r2SCAN+rVV10 run on La4RuCl5 in C2/m finished: plasma frequency = 1.12 eV, rms Fermi velocity = 2.88 ×10⁵ m/s, resistivity times mean free path = 121 ×10⁻¹⁶ Ω m², lowest plasma frequency = 0.27 eV, highest plasma frequency = 1.88 eV, resistivity times mean free path along best axis = 44.3 ×10⁻¹⁶ Ω m²